First-principles data

* cubic Sc2O3(100) on SiC(100) [F-43m]: r2SCAN+rVV10 closest atomic contact across the interface 1.62 Å, interfacial dipole -0.864 eV
* L12 ScRh3(100) on rhombohedral Ba3Nb2O8(01-12): r2SCAN+rVV10 closest atomic contact across the interface 2.03 Å, interfacial dipole 1.60 eV
* Fm-3m ZrN(100) on Fd-3m C(100): r2SCAN+rVV10 closest atomic contact across the interface 2.17 Å, interfacial dipole -4.05 eV
* body-centered cubic Na(110) on monoclinic Nb2O5(111): r2SCAN+rVV10 closest atomic contact across the interface 2.22 Å, interfacial dipole -1.57 eV
* cubic HfC(100) on rhombohedral NdAlO3(01-12): r2SCAN+rVV10 closest atomic contact across the interface 2.05 Å
* R-3m Bi(0001) on C2/m Zn2V2O7(110): r2SCAN+rVV10 closest atomic contact across the interface 3.01 Å, interfacial dipole -1.12 eV
* Fm-3m Al(110) on I-42m Cu2ZnSiTe4(110), fit 3: r2SCAN+rVV10 closest atomic contact across the interface 2.43 Å, interfacial dipole -0.387 eV
* cubic YPd3(100) on cubic RuSe2(100): r2SCAN+rVV10 closest atomic contact across the interface 2.48 Å, interfacial dipole -1.01 eV
* cubic ScSe(100) on orthorhombic Bi2GeO5(100): r2SCAN+rVV10 closest atomic contact across the interface 1.99 Å, interfacial dipole -2.71 eV
* Pbcn V2C(010) on R-3c Ga2O3(0001): r2SCAN+rVV10 closest atomic contact across the interface 1.87 Å, interfacial dipole -0.221 eV
* cubic TiN(100) on cubic Ge(100): r2SCAN+rVV10 closest atomic contact across the interface 2.65 Å, interfacial dipole -1.88 eV
* P63/mmc C(0001) on I41/amd ThCl4(100): r2SCAN+rVV10 closest atomic contact across the interface 3.48 Å, interfacial dipole -0.215 eV
* face-centered cubic Pt(111) on trigonal CdAs2O6(10-10), lattice match 2: r2SCAN+rVV10 closest atomic contact across the interface 2.01 Å, interfacial dipole -1.61 eV
* body-centered cubic Ta(110) on sillenite-type Bi12SiO20(110), lattice match 2: r2SCAN+rVV10 closest atomic contact across the interface 1.99 Å, interfacial dipole 0.362 eV
* monoclinic MoO2(100) on rhombohedral LiCoO2(0001), lattice match 2: r2SCAN+rVV10 closest atomic contact across the interface 1.88 Å, interfacial dipole 2.01 eV
* body-centered cubic Nb(110) on orthorhombic GdScO3(001): r2SCAN+rVV10 closest atomic contact across the interface 2.23 Å, interfacial dipole 2.51 eV